DFT results

r²SCAN gives lithium metagermanate (Li2GeO3) in Cmc21 ((010)-plane biaxial strain: +0.5%) a lowest optical-branch frequency at the BZ center (negative for an imaginary mode) of 155.1 cm⁻¹.
Stillinger-Weber (force field) gives ordered Cd0.8Zn0.2Te in R3m a lowest optical-branch frequency at the BZ center (negative for an imaginary mode) of 28.42 cm⁻¹.
LDA gives HfSSe in P3m1 a lowest optical-branch frequency at the BZ center (negative for an imaginary mode) of 109.1 cm⁻¹.
GGA-PBE predicts that ordered In0.75Ga0.25P in Amm2 (sheared by +3.38% between the [100] and [010] axes) has a lowest optical-branch frequency at the BZ center (negative for an imaginary mode) of 54.24 cm⁻¹.
r²SCAN gives FeSi-type osmium monosilicide a lowest optical-branch frequency at the BZ center (negative for an imaginary mode) of 125.0 cm⁻¹.
PET-OMat-S (machine-learned potential) gives ordered In0.5Ga0.5Sb0.25As0.75 in Pm a lowest optical-branch frequency at the BZ center (negative for an imaginary mode) of 39.08 cm⁻¹.
PET-OMat-S (machine-learned potential) predicts that ordered AlSb0.25P0.25As0.5 in Pm has a lowest optical-branch frequency at the BZ center (negative for an imaginary mode) of 50.98 cm⁻¹.
MACE-MPA-0 (machine-learned potential) predicts that TiTaSiGe in Pmmm has a lowest optical-branch frequency at the BZ center (negative for an imaginary mode) of -36.23 cm⁻¹.
MEAM (force field) predicts that rock-salt TiN in Fm-3m (+3% biaxial strain in the (001) plane, other dimensions held) has a lowest optical-branch frequency at the BZ center (negative for an imaginary mode) of 461.3 cm⁻¹.
MACE-MPA-0 (machine-learned potential) gives CoRuAl2 in P4/mmm (uniaxial strain ε = -1.5% along [001]) a lowest optical-branch frequency at the BZ center (negative for an imaginary mode) of 167.6 cm⁻¹.
MACE-MPA-0 (machine-learned potential) gives a 2D form of WPI (biaxially strained in plane by -3%) a lowest optical-branch frequency at the BZ center (negative for an imaginary mode) of 111.5 cm⁻¹.
LDA gives marcasite-type ruthenium diphosphide in Pnnm (uniaxial strain ε = +1% along [100]) a lowest optical-branch frequency at the BZ center (negative for an imaginary mode) of 192.0 cm⁻¹.